At the DFT-r2SCAN level, SnIn$_4$Zn$_3$Ba$_2$ (space group P$\bar{4}$m2) shows a real dielectric function ε$_1$(633 nm) of -1.7 and an Im(ε) at 633 nm of 23.